Simulation summary

Task: estimate the HSE06 result for Ti2Ir (space group I4/mmm).
Answer: stiffness matrix element C13 140.5 GPa, stiffness matrix element C33 292.8 GPa, stiffness matrix element C44 145.6 GPa, VRH Poisson's ratio 0.245, v$_L$ (polycrystal) 5.961 km s⁻¹ and shear sound speed (polycrystalline) 3.463 km s⁻¹

Q: What does PBEsol give for CoTe (cobalt monotelluride) (space group P6$_3$/mmc, hexagonal)?
A: The stiffness matrix element C13 is 89.25 GPa, the stiffness matrix element C33 is 223.9 GPa, the stiffness matrix element C44 is 53.51 GPa, the VRH Poisson's ratio is 0.310, the v$_L$ (polycrystal) is 4.800 km s⁻¹ and the shear sound speed (polycrystalline) is 2.517 km s⁻¹.

Q: What does PBEsol give for Sc2AsSe (space group P4/mmm)?
A: The stiffness matrix element C13 is 26.64 GPa, the stiffness matrix element C33 is 229.4 GPa, the stiffness matrix element C44 is 42.11 GPa, the free-carrier plasma energy averaged over all directions is 4.702 eV, the ab-plane unscreened plasma frequency is 4.655 eV and the intraband plasma frequency ω$_p$ (E ∥ c) is 4.794 eV.

Task: estimate the PBEsol result for Sc$_6$YBiO$_{12}$ (space group R-3, rhombohedral).
Answer: stiffness matrix element C13 122.6 GPa, stiffness matrix element C33 227.8 GPa, stiffness matrix element C44 67.39 GPa, VRH Poisson's ratio 0.320, v$_L$ (polycrystal) 6.981 km s⁻¹ and shear sound speed (polycrystalline) 3.595 km s⁻¹

Task: estimate the SG4 result for Li$_{2}$RbSb$_{2}$Sc (space group P$\bar{3}$m1).
Answer: stiffness matrix element C13 11.68 GPa, stiffness matrix element C33 40.61 GPa, stiffness matrix element C44 14.83 GPa, VRH Poisson's ratio 0.219, v$_L$ (polycrystal) 3.689 km s⁻¹ and shear sound speed (polycrystalline) 2.213 km s⁻¹

Task: estimate the HSE06 result for AgZnPO$_4$ (silver zinc phosphate) (space group I-4, tetragonal).
Answer: stiffness matrix element C13 65.54 GPa, stiffness matrix element C33 88.95 GPa, stiffness matrix element C44 26.11 GPa, VRH Poisson's ratio 0.367, v$_L$ (polycrystal) 4.845 km s⁻¹ and shear sound speed (polycrystalline) 2.217 km s⁻¹

Task: estimate the HISS result for NbNi$_2$Cu (space group P4/mmm, tetragonal).
Answer: stiffness matrix element C13 172.1 GPa, stiffness matrix element C33 248.3 GPa, stiffness matrix element C44 92.35 GPa, VRH Poisson's ratio 0.375, v$_L$ (polycrystal) 5.396 km s⁻¹ and shear sound speed (polycrystalline) 2.412 km s⁻¹

Task: estimate the PBEsol result for SrPd$_2$Ga (space group R-3m, rhombohedral).
Answer: stiffness matrix element C13 33.17 GPa, stiffness matrix element C33 78.11 GPa, stiffness matrix element C44 17.15 GPa, free-carrier plasma energy averaged over all directions 5.889 eV, ab-plane unscreened plasma frequency 6.843 eV and intraband plasma frequency ω$_p$ (E ∥ c) 3.222 eV

Q: What does PBEsol give for Cd7SeTe6 (space group R3m)?
A: The stiffness matrix element C13 is 29.05 GPa, the stiffness matrix element C33 is 69.08 GPa, the stiffness matrix element C44 is 12.34 GPa, the VRH Poisson's ratio is 0.349, the v$_L$ (polycrystal) is 3.248 km s⁻¹ and the shear sound speed (polycrystalline) is 1.565 km s⁻¹.

Q: What does r²SCAN give for In$_2$Ni$_2$Te (space group P-6m2, hexagonal)?
A: The stiffness matrix element C13 is 58.57 GPa, the stiffness matrix element C33 is 125.1 GPa, the stiffness matrix element C44 is 13.51 GPa, the maximum local spin moment is 0.352 μ_B, the VRH Poisson's ratio is 0.375 and the v$_L$ (polycrystal) is 3.857 km s⁻¹.

Task: estimate the PBEsol result for SrLiSb (space group P-6m2).
Answer: stiffness matrix element C13 9.46 GPa, stiffness matrix element C33 72.24 GPa, stiffness matrix element C44 16.18 GPa, VRH Poisson's ratio 0.214, v$_L$ (polycrystal) 3.929 km s⁻¹ and shear sound speed (polycrystalline) 2.369 km s⁻¹

Q: What does PBEsol give for Cu2InBSe4 (space group I-4)?
A: The stiffness matrix element C13 is 64.80 GPa, the stiffness matrix element C33 is 107.3 GPa, the stiffness matrix element C44 is 40.78 GPa, the VRH Poisson's ratio is 0.323, the v$_L$ (polycrystal) is 4.512 km s⁻¹ and the shear sound speed (polycrystalline) is 2.308 km s⁻¹.